DFT results

| Compound | Space group | Case | Method | Remark | Result | measured |
|---|---|---|---|---|---|---|
| cubic NbC | - | (001) face, t_film = 4.4 Å | PBEsol | - | E_vac − EF 3.47 eV | NbC (Fm-3m): work function 3.8 eV |
| ordered MoS1.5Se0.5 | P2_1/m | 2D slab, 3 ML | optB88-vdW | doubtful | valence band maximum below the vacuum level 5.31 eV | - |
| Ti2SiGe3 | C2 | (100) surface, 8.7 Å film | PBEsol | - | E_vac − EF 4.30 eV | - |
| ordered NiSi0.25Ge0.75 | Pm | neutral V_Ni (site 4 of 4), periodic cell with 32 atoms | PBEsol | - | electronic density of states near the Fermi level (within about 0.4 eV) 0.315 states/eV per atom | - |
| ordered Mo0.5W0.5S2 | - | neutral S_W in a sheet, vs. pure elements, 36 atoms/cell | SevenNet-0 (machine-learned potential) | - | ΔEf 4.51 eV | - |
| Co2GaAs | P2_1 | (100) face, t_film = 9.3 Å | r²SCAN | doubtful: it includes the strain energy of another functional's geometry | γ_surf 1.78 J/m2 | - |
| RuTe2 | Pa-3 | Bi_Te, 1 out of 16 | SCAN | - | computed HOMO-LUMO gap 0.000 eV | - |
| Fe2CoNi | P4/mmm | - | r²SCAN | doubtful: it includes the strain energy of another functional's geometry | ΔEf -0.09 eV atom⁻¹ | - |